DFT (PBEsol) run on ordered Hf0.5Zr0.5Si (P4/mmm), +3% axial strain along [100] at fixed cross-section finished: N(E) within ~0.2 eV of E_F = 0.255 states/eV per atom, average electron speed at the Fermi level = 3.820 10⁵ m/s, strain energy E_s = 9.668 meV atom⁻¹, uniaxial stress (+ tensile, − compressive) = 5.132 GPa
HSE06 hybrid DFT run on SnWS2Se2 (C2/m) finished: N(E) within ~0.2 eV of E_F = 0.293 states/eV per atom
HSE06 hybrid DFT run on RaCr2Bi2 (I4/mmm), +1% (110) biaxial strain finished: N(E) within ~0.2 eV of E_F = 0.339 states/eV per atom, max. atomic spin moment m_s = 3.951 Bohr magnetons
DFT (PBEsol) run on BaSr2Cu4 (Immm), on the lattice of BaSr2Ag4 finished: N(E) within ~0.2 eV of E_F = 0.535 states/eV per atom
rSCAN run on WMoRuNi (Pmm2), +1.6% axial strain along [010] at fixed cross-section finished: N(E) within ~0.2 eV of E_F = 0.953 states/eV per atom, average electron speed at the Fermi level = 3.545 10⁵ m/s
HSEsol run on Hf3VNi4 (P4/mmm) finished: N(E) within ~0.2 eV of E_F = 0.496 states/eV per atom, spin polarization P close to the Fermi level = 0.24 %, max. atomic spin moment m_s = 2.048 Bohr magnetons
TASK run on Mg3CuN (Pm-3m) finished: N(E) within ~0.2 eV of E_F = 0.266 states/eV per atom
LDA (VWN) run on mercury telluride (P-3m1) finished: N(E) within ~0.2 eV of E_F = 0.117 states/eV per atom
r2SCAN+rVV10 run on LaGeTeO6 (P312) (remark: doubtful: the average over energy may be far from the value at the Fermi level itself, and can even change the other way) finished: N(E) within ~0.2 eV of E_F = 0.490 states/eV per atom
r2SCAN meta-GGA run on gallium (Im-3m) finished: N(E) within ~0.2 eV of E_F = 0.387 states/eV per atom, average electron speed at the Fermi level = 17.33 10⁵ m/s, total-energy difference E − E_Pa-3 = 10.47 meV atom⁻¹
DFT (PBEsol) run on Na2ScTiO4 (P2/m), keeping the Na2ScCrO4 lattice finished: N(E) within ~0.2 eV of E_F = 0.377 states/eV per atom, spin polarization P close to the Fermi level = 55.26 %, max. atomic spin moment m_s = 0.642 Bohr magnetons
r2SCAN+rVV10 run on V6WFe (Amm2) finished: N(E) within ~0.2 eV of E_F = 1.060 states/eV per atom
rVV10 run on ordered Zr0.5Ti0.5Se2 (P2/m), -2% (001) biaxial strain finished: N(E) within ~0.2 eV of E_F = 0.226 states/eV per atom, strain energy E_s = 5.138 meV atom⁻¹, mean in-plane normal stress in the tension-positive convention = -1.799 GPa
AM05 run on CoAu2CuSn4 (P3m1) finished: N(E) within ~0.2 eV of E_F = 0.442 states/eV per atom
BEEF-vdW run on CrPt4CoP (P4/mmm) finished: N(E) within ~0.2 eV of E_F = 1.038 states/eV per atom, spin polarization P close to the Fermi level = 44.94 %, max. atomic spin moment m_s = 2.759 Bohr magnetons
optB88-vdW run on ordered Ge0.8Si0.2C (R3m) finished: N(E) within ~0.2 eV of E_F = 0.155 states/eV per atom